| compound | system | functional | remark | adsorption-induced vacuum level shift [eV] | size of the Hirshfeld-partitioned spin moment on the adsorbed species [μ_B] |
|---|---|---|---|---|---|
| atomic Cl adsorbed on Si(100)-(2×1), with one F on each dimer atom | 0.85/nm² coverage | r²SCAN+rVV10 | a bond of the surface opens | -0.13 | 0.09 |